Computed values

[r²SCAN + SOC] tetragonal Sr₂ZnMoO₆: spin-orbit-induced spin splitting in the valence band = 0.00 meV, spin-splitting parameter α of the valence band = 0.00 eV Å, conduction-band spin splitting = 0.00 meV, conduction band spin splitting parameter αc = 0.00 eV Å
[r²SCAN + SOC] orthorhombic Li₂PdSe₂ (Cmc2₁, orthorhombic): spin-orbit-induced spin splitting in the valence band = 0.00 meV, spin-splitting parameter α of the valence band = 0.06 eV Å, conduction-band spin splitting = 1 meV
[r²SCAN + SOC] triclinic C₂₄H₃₀N₆O₆S₂ (P1̄, triclinic): spin-orbit-induced spin splitting in the valence band = 0.00 meV, spin-splitting parameter α of the valence band = 0.00 eV Å, conduction-band spin splitting = 0.00 meV, conduction band spin splitting parameter αc = 0.00 eV Å
[r²SCAN + SOC] C12H10Cl2CsN2O4 (P-1): spin-orbit-induced spin splitting in the valence band = 0.00 meV, spin-splitting parameter α of the valence band = 0.00 eV Å, conduction-band spin splitting = 0.00 meV, conduction band spin splitting parameter αc = 0.00 eV Å
[r²SCAN + SOC] Li5Pt2H9 (I4/mcm): spin-orbit-induced spin splitting in the valence band = 0.00 meV, spin-splitting parameter α of the valence band = 0.00 eV Å, conduction-band spin splitting = 0.00 meV, conduction band spin splitting parameter αc = 0.00 eV Å
[r²SCAN + SOC] orthorhombic Y₂(CN₂)NBr (Cmmm, orthorhombic): spin-orbit-induced spin splitting in the valence band = 0.00 meV, spin-splitting parameter α of the valence band = 0.00 eV Å, conduction-band spin splitting = 0.00 meV, conduction band spin splitting parameter αc = 0.00 eV Å
[r²SCAN + SOC] Li4AgBr5 (P3m1): spin-orbit-induced spin splitting in the valence band = 0.00 meV, conduction-band spin splitting = 0.00 meV, conduction band spin splitting parameter αc = 0.07 eV Å
[r²SCAN + SOC] trigonal InSnS₃ (P3̄1m, trigonal): spin-orbit-induced spin splitting in the valence band = 0.00 meV, spin-splitting parameter α of the valence band = 0.00 eV Å, conduction-band spin splitting = 0.00 meV, conduction band spin splitting parameter αc = 0.00 eV Å